Simulation summary

| crystal | symmetry | system | method | remark | harmonic average of the effective mass of holes over crystal directions [mₑ] |
|---|---|---|---|---|---|
| SrPbTi2O6 | Amm2 | - | GGA-PBEsol | - | 0.617 |
| ordered Cd<sub>0.5</sub>Zn<sub>0.5</sub>SnO<sub>3</sub> | R3 | (10-10) in-plane biaxial strain of -1.5% | GGA-PBEsol | doubtful | 2.947 |
| LaY<sub>5</sub>Ta<sub>2</sub>O<sub>14</sub> | C2/m | - | GGA-PBE | - | 1.962 |
| ordered Sn<sub>0.75</sub>Si<sub>0.25</sub>O<sub>2</sub> | R-3 | (0001) in-plane biaxial strain of +2.4% | GGA-PBEsol | doubtful | 2.119 |
| Al2NP | P-6m2 | - | GGA-PBE | - | 1.333 |
| alpha-WSnO<sub>4</sub> | - | - | r2SCAN+rVV10 | - | 1.807 |
| ordered GeZr<sub>0.5</sub>Ti<sub>0.5</sub>O<sub>3</sub> | I4mm | - | GGA-PBEsol | - | 0.642 |
| Ge<sub>3</sub>Hf<sub>3</sub>N<sub>8</sub> | P-6 | - | GGA-PBE | - | 1.339 |